DFT results

Calculations on BiScS2 [P1] with r2SCAN+rVV10 yield a 11 component of the elastic stiffness tensor in Voigt notation of 97.3 GPa, a 12 component of the elastic stiffness tensor in Voigt notation of 25.5 GPa, a 13 component of the elastic stiffness tensor in Voigt notation of 15.3 GPa, a 22 component of the elastic stiffness tensor in Voigt notation of 75.1 GPa, a 23 component of the elastic stiffness tensor in Voigt notation of 25.0 GPa and a 33 component of the elastic stiffness tensor in Voigt notation of 120 GPa.